Compound & Space group & System & Theory & Remark & Result & expt. \\
\hline
reaction Ru(EtCp)(dmpd)* + O* → Ru(cyclo[C(CHCH3)CHCHCHCH])(dmpd)* + OH* on Ru(0001) & - & dmpd: 2,4-dimethylpentadienyl & harmonic transition-state theory on r²SCAN+rVV10//rev-vdW-DF2 & the same calculation in rev-vdW-DF2 missed its lab check on barriers; an adsorbed state has a lower form, perhaps behind a barrier; no saddle, and the path may rise further & log10 of the forward rate constant in s⁻¹ at 200 °C, per site at unit coverages -3.0; log10 of the forward rate constant in s⁻¹ at 300 °C, per site at unit coverages -0.3; log10 of the forward rate constant in s⁻¹ at 400 °C, per site at unit coverages 1.6 & - \\
OH-terminated α-cristobalite SiO$_{2}$(101) (4.9 single silanols/nm²) & - & etch step (*NH)3SiF + HCl(g) → (*NH)2SiClF + *NH2 (HCl breaking the Si-N back bond; NH in place of three of the site's O neighbours), 1.63 nm² cell & ωB97M-V//r²SCAN+rVV10 & r2SCAN+rVV10 missed its lab check on barriers; a higher saddle may lie on the way; the saddle covers only a later part of the step; the saddle covers only part of the step & E$_{TS}$ − E$_{intermediate}$ for the reverse step 0.25 eV & - \\
niobium tetrachloride & C2/m, No. 12 & - & RPBE//rev-vdW-DF2 & not checked against measurements & formation energy -1.21 eV per atom & formation enthalpy -694.5 kJ/mol (298 K) \\
OsAl & Pm$\bar{3}$m, No. 221 & C in an interstitial position, under 1 bar each of CH4 and H2, if no compound forms & r²SCAN & not checked against measurements & log₁₀ c$_{eq}$ (dissolved C atoms per host atom, T = 100 °C) -28.8; log₁₀ c$_{eq}$ (dissolved C atoms per host atom, T = 400 °C) -13.6; log₁₀ c$_{eq}$ (dissolved C atoms per host atom, T = 800 °C) -6.3 & - \\